Calculated properties

Calculations on a sheet of HfZrTaS6 (Cm) (2 layers) with TASK yield a theoretical band gap Eg of 0.00 eV.
With r2SCAN meta-GGA, we obtain for Cu5Mo (P2/m, No. 10) an average volume per atom of 12.3 Å^3/atom.
Calculations on a (10-11)-oriented Ta2N surface (P-31m, No. 162) (13.4 Å film) with r2SCAN meta-GGA yield a surface energy γ of 3.06 J m-2.
Calculations on CuRh5 (P4/mmm, No. 123) with r2SCAN+SOC yield an average DOS within approximately ±0.2 eV of the Fermi level of 1.272 states/eV per atom.
Calculations on a (1 0 0)-oriented PdRhBaSb2 surface (P4/nmm, No. 129) (4.7 Å film) with DFT (PBEsol) yield a surface energy γ of 0.70 J m-2.
Calculations on the (101) surface of Y5PtZn4 (P4/mmm) (3.5 Å film) with HSE06 hybrid DFT (remark: doubtful: it includes the strain energy of another functional's geometry) yield a surface energy γ of 1.34 J m-2.
With DFT (PBEsol), we obtain for SrMg2Au4Al (R-3m) a formation enthalpy of -0.57 eV per atom.
With r2SCAN meta-GGA, we obtain for Ge9Si7 (P3m1) a unit-cell parameter a of 3.924 angstrom and a unit-cell edge length c of 25.78 angstrom.
With HSEsol, we obtain for a germanium-for-arsenic substitution in In4P3As (I2_12_12_1, No. 24) (1 in 4) a theoretical occupied-unoccupied gap of 0.000 eV and a largest local spin magnetic moment μ_spin of 0.235 μB.
With r2SCAN meta-GGA, we obtain for GaFeZr4 (P4/mcc, No. 124) a unit-cell parameter a of 6.483 angstrom and a unit-cell edge length c of 5.649 angstrom.
Calculations on Al2AgTi (I-4m2, No. 119) with HSE06 hybrid DFT yield an average DOS within approximately ±0.2 eV of the Fermi level of 0.610 states/eV per atom and a mean carrier speed at the Fermi energy of 5.075 10⁵ m/s.
Calculations on a (1 1 0)-oriented Rh4Ir surface (I4/m, No. 87) (12.7 Å film) with EV93 yield an average DOS within approximately ±0.2 eV of the Fermi level of 1.463 states/eV per atom.
With r2SCAN meta-GGA, we obtain for IrCo5V4Ti2 (Imm2, No. 44) an average volume per atom of 12.8 Å^3/atom.
With vdW-DF, we obtain for a neutral H vacancy (site 3 of 3) in BaH4O3 (Pmc21) (32-atom cell) a net spin magnetic moment per cell of 1 μB and a largest local spin magnetic moment μ_spin of 0.590 μB.
With vdW-DF3-opt1, we obtain for the neutral platinum vacancy (site 5 of 5) in Sn3Pt12Sc (P4/mmm, No. 123) (32-atom cell) an average DOS within approximately ±0.4 eV of the Fermi level of 0.442 states/eV per atom.
With PET-OMat-S (machine-learned potential), we obtain for Cu3Ag5 (R-3m, No. 166) an average volume per atom of 15.7 Å^3/atom.
Calculations on a bismuth-for-antimony substitution in AuSb (R-3m, No. 166) (1 in 14) with GAM yield an average DOS within approximately ±0.4 eV of the Fermi level of 0.470 states/eV per atom.
With vdW-DF3-opt1, we obtain for a (0 0 1)-oriented ZnTlCl3 surface (C2/m, No. 12) (9.7 Å film) a valence band maximum below the vacuum level of 7.27 eV.
With HISS, we obtain for a (10-11)-oriented BiCaBaBr surface (R-3m, No. 166) (9.0 Å film) a theoretical lowest direct bandgap of 2.291 eV.
With DFT (PBEsol), we obtain for LaPt3B (Pm) an average DOS within approximately ±0.4 eV of the Fermi level of 0.181 states/eV per atom.
Calculations on a (10-10)-oriented NiAs-type AlP surface (P6_3/mmc, No. 194) (9.3 Å film) with HSE12 (remark: doubtful: it includes the strain energy of another functional's geometry) yield a surface energy γ of 1.22 J m-2.
With DFT (PBEsol), we obtain for Cs3CrF6 (Fm-3m) a single-crystal elastic constant C11 of 76.76 GPa, a single-crystal elastic constant C12 of 14.55 GPa, a single-crystal elastic constant C44 of 0.13 GPa, a maximum zone-centre vibrational frequency of the computational cell of 529.1 cm-1 and a largest local spin magnetic moment μ_spin of 2.499 μB.
Calculations on Au substituting for W in WAs2 (C2/m) (1 in 12) with HSE06 hybrid DFT yield an average DOS within approximately ±0.4 eV of the Fermi level of 0.325 states/eV per atom.
Calculations on the (110) surface of CoPd2Al3 (P4/mmm) (4.1 Å film) with r2SCAN meta-GGA yield a magnetization M of 0.23 μB/atom.